## monoclinic Ba<sub>2</sub>Sr<sub>3</sub>CaS<sub>6</sub> (#12)
r2SCAN+rVV10 results
effective mass of electrons in the [101] direction: 0.42 m_e
electron effective mass along b: 0.43 m_e
effective mass of electrons at an angle of 2° to [10−1]: 0.47 m_e

## monoclinic C<sub>6</sub>H<sub>10</sub>Cl<sub>6</sub>O<sub>2</sub> (#14)
r2SCAN+rVV10 results
a-axis hole effective mass: 10 m_e
hole eff. mass (b direction): 35 m_e

## L12 Cu<sub>3</sub>Zn
DFT-r2SCAN results
modulus of rigidity (G): 50.4 GPa
modulus of elasticity in tension: 136 GPa
Poisson's coefficient ν: 0.35
theoretical density: 8.93 g/cm^3
K: 149 GPa
universal anisotropy factor A<sub>U</sub>: 2.4

## trigonal HgMnTeO<sub>6</sub> (#149)
r2SCAN+U results
average Bader charge of Hg: 1.28 e
average Bader charge of Mn: 2.02 e
average Bader charge of Te: 3.40 e
average Bader charge of O: -1.12 e

## Na3CmF8 (I4/mmm)
DFT-r2SCAN results
electric field gradient V<sub>zz</sub> at F: 9.70 ×10²¹ V/m²
EFG asymmetry parameter η at the F site: 0.05

## monoclinic C<sub>13</sub>H<sub>14</sub>N<sub>4</sub>OS (#4)
r2SCAN+SOC results
spin splitting of the valence band: 1 meV
spin-splitting energy ΔE (CB): 0.00 meV

## tetragonal Fr<sub>3</sub>Mg<sub>2</sub>F<sub>7</sub> (#139)
r2SCAN shifted to the HSE06 gap+SOC results
direct absorption onset at α = 1 μm⁻¹: 7.13 eV
calculated onset–gap separation (E<sub>onset</sub> − E<sub>gap</sub>): 0.18 eV
direct absorption onset at α = 10 μm⁻¹: 8.28 eV
direct absorption coefficient at 589 nm: 0.00 per μm
ideal PCE at 0.5 μm absorber thickness (direct transitions only): 0.0 %

## tetragonal Ni<sub>5</sub>AsSe<sub>2</sub> (#139)
r2SCAN+rVV10 results
450 nm reflectance: 45 %
550 nm reflectance: 62 %
633 nm reflectance: 64 %
650 nm reflectance: 64 %

## K2Li2CeO4 (C2/m)
DFT-r2SCAN results
energy offset between the first and second valence bands: 0.04 eV

## hexagonal Cs<sub>3</sub>B<sub>6</sub>H<sub>12</sub>Se<sub>4</sub>Br (#186)
DFT-r2SCAN results
modulus of rigidity (G): 8.0 GPa
modulus of elasticity in tension: 19.8 GPa
Poisson's coefficient ν: 0.24
theoretical density: 3.27 g/cm^3
K: 12.5 GPa
universal anisotropy factor A<sub>U</sub>: 0.03

## hexagonal Mn<sub>2</sub>Si (#194)
DFT-r2SCAN results
electric field gradient V<sub>zz</sub> at Si: 2.49 ×10²¹ V/m²
EFG asymmetry parameter η at the Si site: 0.00

## SrPdCuGa2 (I-4m2)
DFT-r2SCAN results
450 nm reflectance: 56 %
550 nm reflectance: 71 %
633 nm reflectance: 67 %
650 nm reflectance: 67 %

## orthorhombic UIrGe (#62)
DFT-r2SCAN results
average Bader charge of U: 1.58 e
average Bader charge of Ir: -1.41 e
average Bader charge of Ge: -0.18 e

## tetragonal BaCoRuP<sub>2</sub> (#119)
DFT-r2SCAN results
volume: 18.8 Å^3/atom

## hexagonal ScZrNi<sub>4</sub>In<sub>2</sub> (#187)
DFT-r2SCAN results
modulus of rigidity (G): 49.1 GPa
modulus of elasticity in tension: 131 GPa
Poisson's coefficient ν: 0.34
theoretical density: 7.86 g/cm^3
K: 134 GPa
universal anisotropy factor A<sub>U</sub>: 0.06

## monoclinic IrF<sub>3</sub> (#12)
r2SCAN+rVV10 results
effective mass of electrons: 2.40 m_e